Calculated properties

We ran DD-r²SCAN on the complex formed by Sc at the Hf position and W at the Hf position in baddeleyite-type hafnium(IV) oxide (in its lowest form at each charge) (remark: the supercell may bias an open shell's anisotropy; not checked against measurements) and found that its lowest principal value of the elastic dipole tensor for q = -1, E_F = E_VBM (positive = expansive) is -5.9 eV, its median eigenvalue of P_ij for q = -1 and E_F = E_v (positive = lattice expansion) is -3.7 eV and its P_1 in the -1 charge state for E_F = E_v (elastic dipole principal values ordered P_1 ≥ P_2 ≥ P_3, positive for dilatation of the crystal) is 1.3 eV.